Computed values

At the HSE06 level, the (100) surface of Nb5Pd2 (I4/mmm) (6.6 Å film) (remark: doubtful: it includes the strain energy of another functional's geometry) shows a γ_surf of 2.57 J m⁻².
At the r²SCAN level, the (1 0 0) surface plane of monoclinic CsRbBi₂S₄ (C2) (11.8-Å-thick slab) shows a γ_surf of 0.24 J m⁻².
At the r²SCAN level, the (1 1 0) surface plane of cubic TaMo₃ (Fm-3m) (11.2-Å-thick slab) shows a γ_surf of 3.05 J m⁻².
According to LDA, the (0 1 0) surface plane of orthorhombic NiSiSe (Pca2₁) (11.4-Å-thick slab) (remark: doubtful: it includes the strain energy of another functional's geometry) has a γ_surf of 0.90 J m⁻².
At the HSE06 level, the (1 0 1) surface plane of tetragonal MgIn₂Po₄ (I-42m) (11.4-Å-thick slab) shows a γ_surf of 0.29 J m⁻².
At the HSE06 level, the (1 0 0) surface plane of monoclinic HfVO₄ (C2/m) (12.1-Å-thick slab) shows a γ_surf of 1.05 J m⁻².
According to MEAM (force field), the (0 0 1) surface plane of monoclinic Ag₄Cu (C2/c) (9.2-Å-thick slab) has a γ_surf of 0.80 J m⁻².
According to HSE06, the (11-20) surface plane of hexagonal MgCuP (P6₃mc) (11.8-Å-thick slab) (remark: doubtful: it includes the strain energy of another functional's geometry) has a γ_surf of 0.73 J m⁻².
According to r2SCAN+rVV10, the (010) surface of LiPoO2Br (P21/m) (6.1 Å film) has a γ_surf of 0.58 J m⁻².
According to PET-OMAD-S (machine-learned potential), the (101) surface of SrCu4Sn2 (I4/mcm) (5.6 Å film) has a γ_surf of 0.93 J m⁻².
At the HSE06 level, the (11-20) surface of AuCuSn2 (R-3) (3.7 Å film) (remark: doubtful: it includes the strain energy of another functional's geometry) shows a γ_surf of 0.56 J m⁻².
According to r2SCAN+D3(BJ), the (11-20) surface of CaRu2O6 (P-31m) (10.4 Å film) has a γ_surf of 1.05 J m⁻².